Crystal, System, Functional, Remark, Result
rock-salt cesium chloride, "tellurium at the chlorine position, 1 in 16", PW91, doubtful: it includes the strain energy of another functional's geometry, substitution energy 3.6 eV
ε-molybdenum trioxide, "nitrogen at the oxygen position (site 2 of 3), 1 in 24", LDA, -, net spin moment of the cell 1 μB; largest spin moment on one atom 0.606 μB